{"formula": "CdHgTe2", "sg": "#31", "xc": "HSE06+SOC", "undoped conductivity over relaxation time (c, 300 K) [×10¹⁸ per Ω m s]": 0.00013, "undoped conductivity over relaxation time (c, 600 K) [×10¹⁸ per Ω m s]": 0.032, "undoped conductivity over relaxation time (c, 900 K) [×10¹⁸ per Ω m s]": 0.24}